Formula & Space group & System & Theory & Relative energy taking the P4/mmm atomic ordering with 50% unlike-species pairs as zero [meV per atom] \\
\hline
Rh3Ni3Ru2Al8 & P4/mmm & P4/mmm order with 67% unlike pairs & PET-OMat-S (machine-learned potential) & 13.11 \\